Calculations on calcium at the magnesium position (Ca$_{\mathrm{Mg}}$) in MgLa$_2$PtO$_6$ (P2$_1$/c) (on 1 of 4 sublattice sites) with r2SCAN yield a computed widest gap near the Fermi level of 2.393 eV and a computed gap between filled and empty levels of 2.393 eV.
With DD-r2SCANH, we obtain for B$_3$As$_2$Sb (I$\bar{4}$m2) a computed widest gap near the Fermi level of 1.444 eV and a computed gap between filled and empty levels of 1.444 eV.
With HSE06, we obtain for a neutral Ge-on-Se antisite in Ge2SeTe (R3m) (28-atom cell) a computed widest gap near the Fermi level of 0.502 eV and a computed gap between filled and empty levels of 0.000 eV.
Calculations on a neutral Zn-on-Tl antisite in LiTlZnSe2 (C2/m) (30-atom cell) with SOGGA yield a computed widest gap near the Fermi level of 0.830 eV and a computed gap between filled and empty levels of 0.000 eV.